First-principles data

When GeSi3O8 (space group P3) (-0.5% isotropic strain within the (0001) plane) is calculated with PBEsol, the harmonic mean of the directional hole effective masses is 1.780 m₀.
We ran PBEsol on Li2AgCl3 (space group Immm) (+2.4% isotropic strain within the (100) plane) (remark: doubtful) and found that its harmonic mean of the directional hole effective masses is 1.305 m₀.
When Cu2HOI (space group Pnma) is calculated with PBE+D4, the harmonic mean of the directional hole effective masses is 1.270 m₀.
We ran r2SCAN+rVV10 on LuGaAl2S6 (space group R3) and found that its harmonic mean of the directional hole effective masses is 0.970 m₀.